DFT results

amorphous oxide of In and Zn in the atomic ratio 2:1, O atom (bonded to 1 In and 3 Zn; 3.19 Å from the defect) at interstitial H (charge -1; as a hydroxyl; nearest metals In at 2.4 Å, In at 2.6 Å, Zn at 2.7 Å, Zn at 2.7 Å and In at 2.8 Å)
functional: r2SCAN
remark: such values missed their lab check; a learned potential made the glass; it may ionize in a larger cell; metals trap two of the electrons, and in HSE06 such forms are almost never as stable as charge +1
quadrupole coupling C_Q of ¹⁷O: 1.40 MHz
field-gradient asymmetry η: 0.81

amorphous oxide of Ga and Zn in the atomic ratio 2:1, O atom (bonded to 3 Ga; 3.09 Å from the defect) at an O vacancy holding one H (charge +1; as H on metal; the missing O was bonded to 3 Ga; nearest metals Ga at 1.8 Å, Ga at 1.9 Å, Ga at 2.9 Å, Ga at 3.5 Å and Zn at 3.5 Å)
functional: LAK on r2SCAN geometries
remark: such values missed their lab check; a learned potential made the glass
quadrupole coupling C_Q of ¹⁷O: 5.07 MHz

a-Ga2O3, O atom (bonded to 3 Ga at 1.81 to 1.95 Å), pristine, quenched model 6
functional: HSE06 on r2SCAN geometries
remark: such values missed their lab check; a learned potential made the glass
quadrupole coupling C_Q of ¹⁷O: 4.41 MHz

amorphous oxide with a metal composition of In:Ga:Zn = 1:3:6, O atom (bonded to 1 Ga and 2 Zn; 2.81 Å from the defect) at interstitial H (charge -1; as H on metal; nearest metals Zn at 1.6 Å, Zn at 1.8 Å, Ga at 2.5 Å, Zn at 3.1 Å and Zn at 3.3 Å)
functional: LAK on r2SCAN geometries
remark: such values missed their lab check; a learned potential made the glass; usually not the lowest form at this charge
quadrupole coupling C_Q of ¹⁷O: -4.95 MHz

amorphous oxide with a metal composition of In:Ga:Zn = 2:1:3, O atom (bonded to 1 Ga and 2 Zn at 1.79 to 1.96 Å), pristine, quenched model 7
functional: r2SCAN
remark: such values missed their lab check; a learned potential made the glass
quadrupole coupling C_Q of ¹⁷O: 4.68 MHz
field-gradient asymmetry η: 0.61

amorphous Ga-Zn oxide (Ga:Zn = 1:5), O atom (bonded to 1 Ga and 3 Zn; 3.31 Å from the defect) at an O vacancy (charge +2; the missing O was bonded to 1 Ga and 3 Zn; nearest metals Zn at 2.2 Å, Zn at 2.4 Å, Zn at 2.8 Å, Ga at 2.9 Å and Ga at 3.1 Å)
functional: HSE06 on r2SCAN geometries
remark: such values missed their lab check; a learned potential made the glass; includes a lasting rearrangement of the glass
quadrupole coupling C_Q of ¹⁷O: 4.13 MHz

amorphous oxide of Ga and Zn in the atomic ratio 5:1, O atom (bonded to 3 Ga; 3.23 Å from the defect) at an O vacancy (charge 0; the missing O was bonded to 3 Ga; nearest metals Ga at 1.5 Å, Ga at 1.5 Å, Ga at 2.0 Å, Ga at 3.2 Å and Zn at 3.3 Å)
functional: r2SCAN
remark: such values missed their lab check; a learned potential made the glass
quadrupole coupling C_Q of ¹⁷O: 4.87 MHz
field-gradient asymmetry η: 0.29

amorphous In-Ga-Zn oxide (In:Ga:Zn = 5:1:3), O atom (bonded to 2 In and 1 Zn; 3.88 Å from the defect) at interstitial H (charge -1; as a hydroxyl; nearest metals In at 2.5 Å, In at 2.5 Å, Zn at 2.5 Å, In at 2.6 Å and In at 2.7 Å)
functional: LAK on r2SCAN geometries
remark: such values missed their lab check; a learned potential made the glass; it may ionize in a larger cell; metals trap two of the electrons, and in HSE06 such forms are almost never as stable as charge +1; includes a lasting rearrangement of the glass
quadrupole coupling C_Q of ¹⁷O: 4.27 MHz

amorphous In-Ga-Zn oxide (In:Ga:Zn = 4:2:3), O atom (bonded to 4 Ga; to 3 Ga without the defect; 3.86 Å from the defect) at an O vacancy with one H 2.8 Å away (charge -1; as H on metal; the missing O was bonded to 3 In; the metals nearest to the vacant site are In at 1.9 Å, In at 2.0 Å, In at 2.5 Å, In at 3.1 Å and In at 3.2 Å)
functional: LAK on r2SCAN geometries
remark: such values missed their lab check; a learned potential made the glass; metals trap two of the electrons, and in HSE06 such forms are almost never as stable as charge +1
quadrupole coupling C_Q of ¹⁷O: -2.77 MHz

amorphous oxide with a metal composition of In:Ga:Zn = 3:2:1, O atom (bonded to 4 In; 3.90 Å from the defect) at an O vacancy (charge 0; the missing O was bonded to 4 In; nearest metals In at 1.7 Å, In at 2.1 Å, In at 2.1 Å, In at 2.3 Å and Ga at 3.3 Å)
functional: HSE06 on r2SCAN geometries
remark: such values missed their lab check; a learned potential made the glass
quadrupole coupling C_Q of ¹⁷O: 3.00 MHz

a-In2O3, O atom (bonded to 3 In at 2.05 to 2.22 Å), pristine, quenched model 6
functional: HSE06 on r2SCAN geometries
remark: such values missed their lab check; a learned potential made the glass
quadrupole coupling C_Q of ¹⁷O: 4.33 MHz

amorphous InGaZnO4 generated with a cooling rate of 3 K/ps, O atom (bonded to 1 In and 2 Ga at 1.84 to 2.16 Å), pristine, quenched model 6
functional: r2SCAN
remark: such values missed their lab check; a learned potential made the glass
quadrupole coupling C_Q of ¹⁷O: 5.87 MHz
field-gradient asymmetry η: 0.55

amorphous oxide with a metal composition of In:Ga:Zn = 3:1:1, O atom (bonded to 1 In, 1 Ga and 1 Zn; 3.52 Å from the defect) at interstitial H (charge -1; as a hydroxyl; nearest metals In at 2.7 Å, In at 2.7 Å, In at 2.7 Å, In at 2.8 Å and Ga at 3.1 Å)
functional: HSE06 on r2SCAN geometries
remark: such values missed their lab check; a learned potential made the glass; metals trap two of the electrons, and in HSE06 such forms are almost never as stable as charge +1; includes a lasting rearrangement of the glass
quadrupole coupling C_Q of ¹⁷O: 4.73 MHz

amorphous In-Zn oxide (In:Zn = 1:5), O atom (neighbours Zn at 1.90 Å (which has 4 O), Zn at 1.93 Å (4 O), Zn at 2.02 Å (4 O), Zn at 2.15 Å (5 O); 2.83 Å from the defect) at interstitial H (charge -1; as H on metal; nearest metals Zn at 1.6 Å, Zn at 1.8 Å, Zn at 2.2 Å, Zn at 3.3 Å and Zn at 3.3 Å)
functional: HSE06 on r2SCAN geometries
remark: such values missed their lab check; a learned potential made the glass; usually not the lowest form at this charge; includes a lasting rearrangement of the glass
quadrupole coupling C_Q of ¹⁷O: -2.58 MHz
field-gradient asymmetry η: 0.68

amorphous oxide with a metal composition of In:Ga:Zn = 1:3:2, O atom (bonded to 2 Ga and 2 Zn at 1.88 to 2.03 Å), pristine, quenched model 6
functional: HSE06 on r2SCAN geometries
remark: such values missed their lab check; a learned potential made the glass; the sign means little, as η is near 1
quadrupole coupling C_Q of ¹⁷O: 1.97 MHz

amorphous oxide of Ga and Zn in the atomic ratio 1:2, O atom (bonded to 1 Ga and 2 Zn; 3.91 Å from the defect) at an O vacancy (charge 0; the missing O was bonded to 1 Ga and 3 Zn; nearest metals Ga at 1.4 Å, Zn at 2.0 Å, Zn at 2.4 Å, Zn at 2.5 Å and Ga at 3.4 Å)
functional: r2SCAN
remark: such values missed their lab check; a learned potential made the glass; includes a lasting rearrangement of the glass
quadrupole coupling C_Q of ¹⁷O: 5.29 MHz
field-gradient asymmetry η: 0.61

amorphous oxide of In and Zn in the atomic ratio 5:1, O atom (bonded to 3 In and 1 Zn at 1.99 to 2.23 Å), pristine, quenched model 3
functional: r2SCAN
remark: such values missed their lab check; a learned potential made the glass
quadrupole coupling C_Q of ¹⁷O: 1.88 MHz
field-gradient asymmetry η: 0.52

amorphous oxide with a metal composition of In:Ga:Zn = 5:1:6, O atom (bonded to 3 In and 1 Zn; 3.93 Å from the defect) at interstitial H (charge -1; as a hydroxyl; nearest metals Zn at 2.4 Å, Zn at 2.4 Å, In at 2.6 Å, In at 2.7 Å and Ga at 3.1 Å)
functional: HSE06 on r2SCAN geometries
remark: such values missed their lab check; a learned potential made the glass; it may ionize in a larger cell; metals trap two of the electrons, and in HSE06 such forms are almost never as stable as charge +1
quadrupole coupling C_Q of ¹⁷O: -2.08 MHz

amorphous oxide with a metal composition of In:Ga:Zn = 2:3:1, O atom (neighbours Ga at 1.84 Å (which has 4 O), In at 2.17 Å (5 O), In at 2.44 Å (6 O), In at 2.49 Å (5 O); 2.49 Å from the defect) at an O vacancy with one H 2.1 Å away (charge -1; as H on metal; the missing O was bonded to 1 In and 2 Ga; the metals nearest to the vacant site are Ga at 1.6 Å, Ga at 1.6 Å, In at 2.3 Å, Ga at 3.5 Å and Ga at 3.8 Å)
functional: r2SCAN
remark: such values missed their lab check; a learned potential made the glass; metals trap two of the electrons, and in HSE06 such forms are almost never as stable as charge +1
quadrupole coupling C_Q of ¹⁷O: 3.07 MHz
field-gradient asymmetry η: 0.62

amorphous oxide with a metal composition of In:Ga:Zn = 1:4:1, O atom (of a hydroxyl; neighbours Ga at 1.84 Å (which has 5 O), Zn at 1.93 Å (4 O); H at 0.993 Å; 0.99 Å from the defect) at interstitial H (charge +1; as a hydroxyl; nearest metals Zn at 2.5 Å, Ga at 2.5 Å, Ga at 2.6 Å, Zn at 2.6 Å and Ga at 2.7 Å)
functional: r2SCAN
remark: such values missed their lab check; a learned potential made the glass
quadrupole coupling C_Q of ¹⁷O: 6.36 MHz
field-gradient asymmetry η: 0.81

amorphous oxide of In and Ga in the atomic ratio 1:2, O atom (bonded to 3 Ga; 3.34 Å from the defect) at an O vacancy (charge +2; the missing O was bonded to 3 Ga; nearest metals Ga at 1.9 Å, Ga at 2.2 Å, Ga at 2.6 Å, In at 2.8 Å and Ga at 3.1 Å)
functional: r2SCAN
remark: such values missed their lab check; a learned potential made the glass; includes a lasting rearrangement of the glass
quadrupole coupling C_Q of ¹⁷O: 5.30 MHz
field-gradient asymmetry η: 0.12

amorphous oxide with a metal composition of In:Ga:Zn = 1:1:2, O atom (of a hydroxyl; neighbours Zn at 2.08 Å (which has 4 O), Zn at 2.11 Å (4 O), In at 2.13 Å (5 O); H at 0.988 Å; 0.99 Å from the defect) at interstitial H (charge +1; as a hydroxyl; nearest metals Zn at 2.4 Å, Zn at 2.6 Å, Ga at 2.6 Å, In at 2.8 Å and Ga at 2.8 Å)
functional: r2SCAN
remark: such values missed their lab check; a learned potential made the glass
quadrupole coupling C_Q of ¹⁷O: -4.81 MHz
field-gradient asymmetry η: 0.18

amorphous In-Ga-Zn oxide (In:Ga:Zn = 1:2:1), O atom (bonded to 2 Ga and 1 Zn; to 3 Ga and 1 Zn without the defect; 2.79 Å from the defect) at an O vacancy with one H 3.9 Å away (charge -1; as H on metal; the missing O was bonded to 1 In and 2 Ga; the metals nearest to the vacant site are In at 1.4 Å, Ga at 1.7 Å, Zn at 2.2 Å, Ga at 2.8 Å and Zn at 3.6 Å)
functional: HSE06 on r2SCAN geometries
remark: such values missed their lab check; a learned potential made the glass; metals trap two of the electrons, and in HSE06 such forms are almost never as stable as charge +1
quadrupole coupling C_Q of ¹⁷O: 4.72 MHz

amorphous In-Zn oxide (In:Zn = 1:2), O atom (bonded to 3 In and 1 Zn at 1.99 to 2.27 Å), defect-free, quenched sample 6
functional: r2SCAN
remark: such values missed their lab check; a learned potential made the glass
quadrupole coupling C_Q of ¹⁷O: -1.92 MHz
field-gradient asymmetry η: 0.70

amorphous oxide of In and Ga in the atomic ratio 1:5, O atom (bonded to 1 In and 2 Ga; 2.62 Å from the defect) at interstitial H (charge +1; as a hydroxyl; nearest metals Ga at 2.3 Å, Ga at 2.5 Å, Ga at 2.7 Å, In at 2.9 Å and In at 3.1 Å)
functional: r2SCAN
remark: such values missed their lab check; a learned potential made the glass
quadrupole coupling C_Q of ¹⁷O: 6.55 MHz
field-gradient asymmetry η: 0.16

amorphous In-Ga oxide (In:Ga = 3:1), O atom (bonded to 4 In at 2.06 to 2.26 Å), defect-free, quenched sample 7
functional: r2SCAN
remark: such values missed their lab check; a learned potential made the glass
quadrupole coupling C_Q of ¹⁷O: 2.42 MHz
field-gradient asymmetry η: 0.35

amorphous oxide of In and Zn in the atomic ratio 1:3, O atom (bonded to 2 In and 2 Zn; 3.88 Å from the defect) at an O vacancy (charge +2; the missing O was bonded to 1 In and 3 Zn; nearest metals Zn at 2.1 Å, Zn at 2.1 Å, In at 2.5 Å, Zn at 2.8 Å and In at 3.3 Å)
functional: LAK on r2SCAN geometries
remark: such values missed their lab check; a learned potential made the glass
quadrupole coupling C_Q of ¹⁷O: 0.79 MHz

amorphous oxide of In and Ga in the atomic ratio 2:1, O atom (bonded to 1 In and 3 Ga; 3.66 Å from the defect) at interstitial H (charge -1; as a hydroxyl; nearest metals Ga at 2.3 Å, In at 2.4 Å, In at 2.5 Å, In at 2.7 Å and In at 2.8 Å)
functional: r2SCAN
remark: such values missed their lab check; a learned potential made the glass; it may ionize in a larger cell; metals trap two of the electrons, and in HSE06 such forms are almost never as stable as charge +1
quadrupole coupling C_Q of ¹⁷O: -1.61 MHz
field-gradient asymmetry η: 0.46

amorphous oxide with a metal composition of In:Ga:Zn = 1:1:4, O atom (neighbours Zn at 1.93 Å (which has 4 O), Zn at 1.98 Å (4 O), Zn at 1.99 Å (4 O), In at 2.39 Å (5 O); 2.51 Å from the defect) at interstitial H (charge -1; as H on metal; nearest metals In at 1.8 Å, In at 2.1 Å, Zn at 2.2 Å, Zn at 2.4 Å and Zn at 3.2 Å)
functional: HSE06 on r2SCAN geometries
remark: such values missed their lab check; a learned potential made the glass; usually not the lowest form at this charge
quadrupole coupling C_Q of ¹⁷O: -1.88 MHz
field-gradient asymmetry η: 0.32

amorphous oxide of Ga and Zn in the atomic ratio 1:1, O atom (bonded to 2 Ga and 1 Zn; 3.21 Å from the defect) at interstitial H (charge -1; as H on metal; nearest metals Zn at 1.6 Å, Zn at 1.8 Å, Ga at 2.9 Å, Zn at 3.2 Å and Zn at 3.3 Å)
functional: r2SCAN
remark: such values missed their lab check; a learned potential made the glass; usually not the lowest form at this charge
quadrupole coupling C_Q of ¹⁷O: 5.41 MHz
field-gradient asymmetry η: 0.23

amorphous In-Ga oxide (In:Ga = 1:1), O atom (bonded to 3 Ga; 3.40 Å from the defect) at interstitial H (charge +1; as a hydroxyl; nearest metals Ga at 2.4 Å, Ga at 2.7 Å, In at 2.8 Å, In at 2.8 Å and In at 2.8 Å)
functional: LAK on r2SCAN geometries
remark: such values missed their lab check; a learned potential made the glass
quadrupole coupling C_Q of ¹⁷O: 5.64 MHz

amorphous In-Ga-Zn oxide (In:Ga:Zn = 2:1:1), O atom (bonded to 1 In and 2 Ga; 2.60 Å from the defect) at an O vacancy with one H 3.7 Å away (charge -1; as H on metal; the missing O was bonded to 1 In, 1 Ga and 1 Zn; the metals nearest to the vacant site are In at 2.2 Å, In at 2.6 Å, Ga at 3.3 Å, Zn at 3.6 Å and Ga at 3.8 Å)
functional: HSE06 on r2SCAN geometries
remark: such values missed their lab check; a learned potential made the glass; it may ionize in a larger cell; metals trap two of the electrons, and in HSE06 such forms are almost never as stable as charge +1; includes a lasting rearrangement of the glass
quadrupole coupling C_Q of ¹⁷O: 4.91 MHz